Simulation summary

LiMg2AlSe4 in I-4 by r²SCAN (remark: doubtful) → hole mass (harmonic mean over directions) 0.672 m_e
Zr3TaC2 in P-3m1 by r²SCAN → volume 16.3 Å³ per atom